Sr2LaTaO6 (R-3) by DFT-PBEsol → Hill-averaged shear modulus GH 48.79 GPa, modulus of elasticity (Hill average) 129.8 GPa, C11 230.6 GPa, C12 112.9 GPa, C13 73.72 GPa
YPd₃P (#107) by PET-OMAD-S (machine-learned potential) → Hill-averaged shear modulus GH 43.91 GPa, modulus of elasticity (Hill average) 119.5 GPa, C11 183.8 GPa, C12 117.8 GPa, C13 114.9 GPa, C33 228.1 GPa
BaPt₄In (#216) by PET-OMat-S (machine-learned potential) → Hill-averaged shear modulus GH 32.28 GPa, modulus of elasticity (Hill average) 88.81 GPa, C11 164.9 GPa, C12 96.15 GPa, C44 30.95 GPa, Poisson's ratio νH in the Hill approximation 0.376
InGaSTe (#164) by BEEF-vdW → Hill-averaged shear modulus GH 9.26 GPa, modulus of elasticity (Hill average) 23.24 GPa, C11 49.34 GPa, C12 17.52 GPa, C13 3.89 GPa, C33 17.35 GPa
N₂IBrCl₂ (#2) by HSE06+D3(BJ) → Hill-averaged shear modulus GH 3.44 GPa, modulus of elasticity (Hill average) 8.66 GPa, alloy formation enthalpy from the P-1 parent compounds NBrCl and NICl 1.207 meV atom⁻¹, Poisson's ratio νH in the Hill approximation 0.261
HfTa₂AlC₄ (#47) by PET-OMAD-S (machine-learned potential) → Hill-averaged shear modulus GH 182.7 GPa, modulus of elasticity (Hill average) 448.6 GPa, Poisson's ratio νH in the Hill approximation 0.228, longitudinal wave speed cL in a polycrystal 6.659 km/s, vt (polycrystal) 3.955 km/s, ΘD (elastic) 587.4 K
Hf₄NbWAl₆ (#12) by PET-OMat-S (machine-learned potential) → Hill-averaged shear modulus GH 43.51 GPa, modulus of elasticity (Hill average) 116.6 GPa, Poisson's ratio νH in the Hill approximation 0.340, longitudinal wave speed cL in a polycrystal 4.494 km/s, vt (polycrystal) 2.211 km/s, ΘD (elastic) 282.5 K
KSnAs (#156) by PET-MAD-S 1.6 (machine-learned potential) → Hill-averaged shear modulus GH 16.12 GPa, modulus of elasticity (Hill average) 40.68 GPa, C11 57.94 GPa, C12 15.28 GPa, C13 17.64 GPa, C33 41.70 GPa
TaTiC (#59) by PET-MAD-S 1.6 (machine-learned potential) → Hill-averaged shear modulus GH 96.67 GPa, modulus of elasticity (Hill average) 248.8 GPa, Poisson's ratio νH in the Hill approximation 0.287, longitudinal wave speed cL in a polycrystal 5.692 km/s, vt (polycrystal) 3.113 km/s, ΘD (elastic) 435.5 K
Mg2Zn3S4Se (Imm2) by PET-MAD-S 1.6 (machine-learned potential) → Hill-averaged shear modulus GH 26.98 GPa, modulus of elasticity (Hill average) 71.19 GPa, Poisson's ratio νH in the Hill approximation 0.319, longitudinal wave speed cL in a polycrystal 5.381 km/s, vt (polycrystal) 2.774 km/s, ΘD (elastic) 333.1 K
Cs₃NaAuI₂Cl (#6) by DFT-PBEsol → Hill-averaged shear modulus GH 3.16 GPa, modulus of elasticity (Hill average) 8.14 GPa, Poisson's ratio νH in the Hill approximation 0.288, longitudinal wave speed cL in a polycrystal 1.609 km/s, vt (polycrystal) 0.879 km/s
CaMgIn₂ (#225) by optPBE-vdW → Hill-averaged shear modulus GH 17.73 GPa, modulus of elasticity (Hill average) 45.73 GPa, C11 57.28 GPa, C12 25.68 GPa, C44 19.15 GPa, Poisson's ratio νH in the Hill approximation 0.289
MgCdSe₂ (#8) by DFT (r2SCAN) → Hill-averaged shear modulus GH 16.04 GPa, modulus of elasticity (Hill average) 43.56 GPa, highest Gamma-point phonon wavenumber of the calculated cell 292.9 cm⁻¹, alloy formation enthalpy from the P63mc parent compounds CdSe and MgSe 3.028 meV atom⁻¹, Poisson's ratio νH in the Hill approximation 0.357, longitudinal wave speed cL in a polycrystal 4.035 km/s
Mg2HgN2 (C2/m) by SevenNet-l3i5 (machine-learned potential) → Hill-averaged shear modulus GH 28.71 GPa, modulus of elasticity (Hill average) 76.65 GPa, Poisson's ratio νH in the Hill approximation 0.335, longitudinal wave speed cL in a polycrystal 4.395 km/s, vt (polycrystal) 2.190 km/s, ΘD (elastic) 294.2 K
Mg₂ZnI₆ (#12) by rVV10 → Hill-averaged shear modulus GH 9.84 GPa, modulus of elasticity (Hill average) 25.46 GPa, Poisson's ratio νH in the Hill approximation 0.293
AgPt2Cu (Pmmm) by SevenNet-0 (machine-learned potential) → Hill-averaged shear modulus GH 39.40 GPa, modulus of elasticity (Hill average) 109.8 GPa, Poisson's ratio νH in the Hill approximation 0.393, longitudinal wave speed cL in a polycrystal 3.855 km/s, vt (polycrystal) 1.616 km/s, ΘD (elastic) 218.5 K